DFT results

TmIn (Pm-3m) / r2SCAN meta-GGA / Tm 5d PDOS per atom integrated over occupied states: 2.1 / barycentre of the filled part of the Tm 5d band referenced to the Fermi energy: -2.25 eV / In 5s PDOS per atom integrated over occupied states: 1.1 / barycentre of the filled part of the In 5s band referenced to the Fermi energy: -6.08 eV / In 5p PDOS per atom integrated over occupied states: 2.2 / barycentre of the filled part of the In 5p band referenced to the Fermi energy: -2.57 eV